Simulation summary

| Formula | Space group | Case | Method | Remark | Result |
|---|---|---|---|---|---|
| substitutional Zn on an Hf site near the amorphous HfO2/amorphous In3GaZn2O8 interface | - | layer: amorphous HfO2, distance from interface 2: 0.9 Å, bonded atoms: 8 O | HSE06 | one site in one model; includes a wider rearrangement of the stack; involves a charge at which the stack's own anions bond to each other; this method missed its lab check | Et − Ev (0/-2), a-In3GaZn2O8 1.68 eV; trap level (0/-2) below EC of a-In3GaZn2O8 0.59 eV; Et − Ev (0/-2), a-HfO2 1.63 eV; trap level (0/-2) below EC of a-HfO2 3.93 eV |
| clean InP(110) | - | reaction SbH3(g) → SbH2* + H* (dissociative adsorption; SbH2 goes to the In atom and H to the P atom) at two bonded surface atoms (bare In and bare P), 1.47 nm² cell | HSE06-D3(BJ)//r2SCAN+rVV10 | not checked against measurements | adsorption energy E_ads of the reactant (negative = exothermic) -0.86 eV; product energy relative to the isolated reactants -1.43 eV |
| wurtzite zinc oxide | P63mc | N substitutional on O (N_O), charge state +1, 2 unpaired electrons, free-carrier scattering neglected, defect concentration 1 × 10²⁰ cm⁻³, directionally averaged | PBEsol (partly with r2SCAN force constants) + T-matrix and Boltzmann transport | the same calculation in r2SCAN missed its lab check on dopants that give free carriers; the defect's scattering is probably a little low; leaves out scattering by the defect's spin or reorientation; from a small supercell, whose images affect the defect strongly; sensitive to a small gap between the defect's levels | phonon thermal conductivity kph at 300 K for a Casimir length of 20 nm 9.04 W/mK; phonon thermal conductivity kph at 300 K for a Casimir length of 100 nm 16.4 W/mK; phonon thermal conductivity kph at 300 K for a Casimir length of 1000 nm 25.5 W/mK |
| dried amorphous SiO2 surface with strained, exposed Si and a free OH density of 1.4 nm⁻² | - | Mg atom (bonded to 6 C, and to O of the surface) of intact adsorbed MgCp2, adsorption density 0.69 nm⁻² | r2SCAN+rVV10 | one small patch, and a learned potential made the glass; the surface is metastable, as it has a lower form; partly dissociated, with a bond stretched by over 18%; at best metastable, as a reacted form is lower | smallest bonded Mg–C distance 2.33 Å; largest bonded Mg–C distance 2.34 Å; adsorbate–surface Mg–O bond length 1.97 Å; height relative to the topmost heavy atom of the surface before adsorption 1.4 Å |
| AlOs | Pm-3m | Na diffusing by the vacancy mechanism, Al-site species + V_Al pair, chemical-potential range cut off by elemental precipitation or spontaneous vacancies, stability against other compounds not imposed | PBEsol on r2SCAN geometries | the same calculation in r2SCAN missed its lab check; a lower, disordered structure isn't counted; diffusion in real samples may be far faster | activation energy of diffusion with equilibrium vacancies, Os-rich 5.11 eV; activation energy of diffusion with equilibrium vacancies, Al-rich 5.82 eV |
| reaction SiH3N(CH3)2* → N(CH3)2* + SiH3* on Si-terminated MnP-type RhSi(011) (axes b < a < c) precovered with 10.1 F per nm² | - | 1.58 nm² surface supercell | optB88-vdW//rev-vdW-DF2 | the same calculation in rev-vdW-DF2 missed its lab check on clean surfaces' barriers; the surface itself rearranges; the layer rearranges into a lower form than its reference; it may split as it lands; the layer has a lower arrangement that the search missed; the barrier may be far too high, as the path may not begin at the reactant's lowest pose; counts from the reactant's rearranged layer; the top may be too high, as its layer is in a higher form than the reactant's; may include a further rebuilding of the surface; only an estimate, as no saddle converged; further bonds break past the saddle | Ea from the adsorbed reactant 0.31 eV |
| non-crystalline In-Zn oxide of metal composition In:Zn = 5:1 | - | O atom (bonded to 3 In and 1 Zn; to 5 In without the defect; 2.31 Å from the defect) at an O vacancy (charge +2; the missing O was bonded to 3 In and 1 Zn; nearest metals Zn at 1.3 Å, In at 2.3 Å, In at 2.4 Å, In at 2.9 Å and Zn at 3.2 Å) | HSE06 on r2SCAN geometries | such values missed their lab check; a learned potential made the glass; includes a lasting rearrangement of the glass | C_Q (e²qQ/h) of ¹⁷O 3.78 MHz |
| methyl-terminated OSG (SiCOH) with Me/Si = 1.0 (Si22C22O33H66 cell) | - | one Cl2 molecule, deepest energy well in a single cell, centered 2.24 Å from the closest atom of the undisturbed matrix, with a closest contact of 2.68 Å between Cl and O | PBE0-D3(BJ) on r2SCAN+rVV10 geometries | not checked against measurements; the glass is a bond-switching model; for the intact gas, which may also react with the glass | solution energy E_sol (gas-phase reference, negative = bound) -0.28 eV |
| bare Ir(111) | - | Cl atom (bonded to 3 Ir of the surface) of the adsorbed product of the step MoCl5 → MoCl4* + Cl*, coverage 0.98 per nm² | r2SCAN ΔSCF on r2SCAN+rVV10 geometries | not checked against measurements; the product may have lower forms | BE(Cl 2p3/2) + Φ(adsorbate-free surface) − BE(Cl 2p3/2, Cl bonded to H in HCl gas) -3.17 eV; Cl 2p3/2 BE shift, initial-state part (adsorbate-free surface WF added, reference: Cl bonded to H in gas-phase HCl) 1.63 eV; Cl 2p3/2 BE shift due to final-state effects, referenced to Cl bound to H in HCl vapor (WF of the adsorbate-free surface added to the BE) -4.80 eV |
| Zn-doped Σ3 (110) twist grain boundary of bcc Mo | - | GB solute coverage = 1.19 atoms nm⁻² | RPBE | the same calculation in r2SCAN missed its lab check | strongest-binding-site segregation energy, relative to the most stable site in bulk Mo (negative if bound) -0.12 eV |
| the gas-phase oxidative addition MoI4 + Si2H6 → Mo(SiH3)2I4 | - | - | ωB97X-D3(BJ) | - | Hirshfeld charge of Mo in the first reactant 0.34 e; reacting Si–Si bond distance in reactant 2 2.33 Å; order of the reacting silicon-silicon bond in the second reactant from Mayer analysis 0.95; q_Hirshfeld(Si) at the reaction site in reactant 2 0.2 e |
| substitutional La on the Zr site in amorphous Zr41Si11N48 | - | averaged over sites | r²SCAN | not checked against measurements; a learned potential made the glass | E_f of the substitutional defect relative to bulk La and bulk Zr 1.26 eV |
| hexagonal La2O3 | P-3m1 | F on O's site next to a vacancy of O, in its lowest form at each charge | HSE06 | not checked against measurements | relaxation volume for q = -1, EF at the VBM 7.0 Å^3; defect relaxation volume in charge state -1 at EF = E_CBM 6.2 Å^3 |
| zinc-blende gallium arsenide | F-43m | As–B complex (As_Ga–B_Ga), charge +2, Cs symmetry, local vibrational mode: the 3rd highest of 3 | PBEsol at r2SCAN's lattice | - | harmonic frequency calculated in the 64-atom host supercell with one k-point 439 cm⁻¹ |
| the gas-phase insertion MoCl5 + GeH2 → Mo(GeH2Cl)Cl4 | - | - | PW6B95-D3(BJ)//ωB97X-D3(BJ) | the same calculation in ωB97M-V missed its lab check on transition metals' reaction enthalpies; the bond is only partly broken in the product | enthalpy change from reactants to products at 298 K -218.4 kJ mol⁻¹ |
| gas-phase Rh(hfac)(CO)2 + H2O oxidative addition yielding RhH(hfac)(OH)(CO)2 | - | hfac: hexafluoroacetylacetonate | ωB97X-D3(BJ) | - | activation entropy ΔS‡ at 298 K and 1 bar for the singlet pathway from isolated reactants -131.9 J/(mol K); vibrational zero-point component of Δ‡H on the singlet PES referenced to the separated reactants -2.9 kJ mol⁻¹ |